Simulation summary

## tetragonal Ru1 Si3 Th1 (I4mm), Ge dopant on a Si site (4-fold site), 1 in 15
r2SCAN results
density of states within about 0.4 eV of the Fermi level: 0.344 states/eV per atom

## LiNbO3-type magnesium titanate
MVS results
calculated widest gap near the Fermi level: 3.944 eV
calculated gap between filled and empty levels: 3.944 eV
measured: MgTiO3 (geikielite, R-3): band gap 3.7 eV

## Mg5Zn3O8 (Pm)
vdW-DF3-opt1 results
calculated widest gap near the Fermi level: 2.657 eV
calculated gap between filled and empty levels: 2.657 eV

## Y2RhPd (Fm-3m)
r2SCAN results
volume: 20.6 Å³/atom

## orthorhombic C4 Ta3 Zr1 (Pmmm), neutral missing Ta atom (site 2 of 2), 32-atom cell, from the pure elements
PBEsol results
remark: doubtful
formation energy: 5.39 eV

## (11-20) trigonal Cu1 Se2 Y1 surface (P3m1), 4.0 Å film
AM05 results
remark: doubtful: it includes the strain energy of another functional's geometry
surface energy: 0.50 J/m2

## cubic Co1 Ga2 Ir1 (Fm-3m), neutral antisite Ir on the Co sublattice, 32-atom cell
r2SCAN results
density of states within about 0.4 eV of the Fermi level: 0.373 states/eV per atom
spin polarisation near the Fermi level: 24.49 %
largest spin moment on one atom: 1.314 μB

## KAuBr3, (100) film, about 11 Å thick (on the ordered crystal's own axes), with Cl for the outermost Br
MS0 results
ionization energy: 5.27 eV